* CuPt [P4/mmm, No. 123]: DFT (r2SCAN) calculated Eg 0.00 eV
* ZnSiN2 [R3m, No. 160]: DFT-PBE elastic stiffness coefficient c13 80.69 GPa, elastic stiffness coefficient c33 341.0 GPa, elastic stiffness coefficient c44 75.40 GPa